Computed values

ZnSnN2 (R3m)
functional: rev-vdW-DF2
average volume per atom: 14 A^3/atom

InGaS₃ (R3̄)
functional: BLYP
average volume per atom: 23 A^3/atom